1. Hg2Ni3O8 [C2/m], temperature: 600, bands: hse06, carriers: holes, doping: 19: derived from AMSET without the carriers' screening of phonons (r2SCAN's bands fitted to HSE06's, with spin-orbit coupling), and from the phonons' Boltzmann equation (r2SCAN+U+rVV10) peak figure of merit with holes at 600 K for the lattice scaled from 300 K 0.14